First-principles data

- Ga₂YLaO₆ in I4̄2m: r2SCAN+rVV10 me* 0.74 m_0
- NaK₂Cl₃ in I4/mmm, -1% biaxial strain in the (001) plane: vdW-DF-cx me* 0.46 m_0
- ordered Ba₀.₅Sr₀.₅HfO₃ in P4/mmm, at 9 GPa: r2SCAN meta-GGA me* 0.47 m_0
- ordered ZnS₀.₆₂₅Se₀.₃₇₅ in P3m1, +1% uniaxial strain along [1-100]: r2SCAN meta-GGA me* 0.17 m_0
- rutile tin dioxide in P4₂/mnm, +1.5% biaxial strain in the (001) plane, other dimensions held: DFT (PBEsol) me* 0.14 m_0; vs experiment: unstrained SnO2 (P42/mnm): electron mass = 0.3 m_e (density-of-states)
- CsPbBr3 in Amm2, +2.4% uniaxial strain along [010], other dimensions held: DFT (PBEsol) me* 0.22 m_0
- Na2LiS3 in Amm2, -2% biaxial strain in the (001) plane: r2SCAN meta-GGA me* 0.32 m_0
- ordered SrHf₀.₅Zr₀.₅O₃ in I4/m: r2SCAN meta-GGA me* 0.67 m_0
- h-BN in P63/mmc: DFT-LDA me* 0.51 m_0
- ordered Sn₀.₂₅Ge₀.₂₅Si₀.₅O₂ in Immm: DFT (PBE) me* 0.31 m_0
- CsRbGe2Cl6 in Pm, -1.6% uniaxial strain along [100]: DFT (PBEsol) me* 1.07 m_0
- Al₃PAs₂ in Imm2: revPBE (remark: doubtful) me* 0.32 m_0
- ordered MgS₀.₈Se₀.₂ in R3m: PBE+D3 me* 0.23 m_0
- Cd₅MgS₆ in Cm: DFT (PBE) me* 0.15 m_0
- BaPbZr2O6 in Amm2, -3% biaxial strain in the (100) plane, other dimensions held: GLLB-SC me* 0.77 m_0
- ordered AlP₀.₂₅As₀.₇₅ in Pmm2, +1.5% biaxial strain in the (001) plane: r2SCAN+D3(BJ) (remark: doubtful) me* 0.33 m_0
- magnesium oxide (MgO): DFT (PBE) me* 0.35 m_0
- ordered ZnS₀.₆Se₀.₄ in R3m, at 1 GPa: DFT (PBEsol) me* 0.14 m_0
- ordered PbZr₀.₅Ti₀.₅O₃ in P4mm: DFT-LDA me* 0.80 m_0
- Lu4Ag2LiCuS8 in Cm, -0.75% biaxial strain in the (001) plane: PBEsol+D3(BJ) (remark: doubtful) me* 0.71 m_0
- ordered Cs₀.₅Rb₀.₅GeI₃ in Pm: DFT-LDA me* 0.46 m_0
- ordered GaTe₀.₂₅Se₀.₅S₀.₂₅ in R3m: PBE+D3(BJ) me* 0.11 m_0
- anatase titanium dioxide, -1% biaxial strain in the (110) plane: DFT (PBEsol) me* 0.55 m_0; vs experiment: unstrained TiO2 (anatase, I41/amd): electron mass = 1 m_e (smallest effective mass, slightly oxygen-deficient)
- ordered Ge₀.₂₅Si₀.₇₅O₂ in C2: PBEsol+U me* 0.69 m_0
- ScGe₂SbTe₅ in P3m1: rev-vdW-DF2 (remark: doubtful) me* 0.26 m_0
- high-temperature clinoenstatite (magnesium metasilicate) in C2/c, -1% biaxial strain in the (010) plane: DFT (PBE) me* 0.41 m_0
- ordered Ge₁.₅Sn₁.₅N₄ in Pm: WC me* 0.16 m_0
- InAlSb2 in Cm, +2% uniaxial strain along [001], other dimensions held: DFT (PBE) me* 0.03 m_0
- ordered PbS₀.₅Te₀.₅ in Pmm2, -3% biaxial strain in the (100) plane: GLLB-SC me* 0.22 m_0
- Al₄YInN₆ in P3m1: LAK me* 0.32 m_0
- ordered Sn₀.₂₅Si₀.₇₅C in P4̄3m, +1.6% uniaxial strain along [111]: DFT-LDA me* 0.55 m_0
- TaSbO₅ in P2/m, -2.4% biaxial strain in the (001) plane: DFT (PBEsol) me* 0.32 m_0